First-principles data

crystal & theory & remark & decadic logarithm of the forward rate coefficient in s⁻¹ at 200 °C & decadic logarithm of the forward rate coefficient in s⁻¹ at 300 °C & decadic logarithm of the forward rate coefficient in s⁻¹ at 400 °C & log₁₀(k_−1/s⁻¹), reverse step, per site with θ = 1 for each reacting adsorbate, T = 300 °C \\
\hline
the reaction Al(N(CH3)2)(CH3)* → Al(N(CH3)2)* + CH3* on Al-terminated D023-ZrAl3(110) & harmonic transition-state theory on rev-vdW-DF2 & this method missed its lab check on barriers & 4.2 & 5.6 & 6.6 & 11.4 \\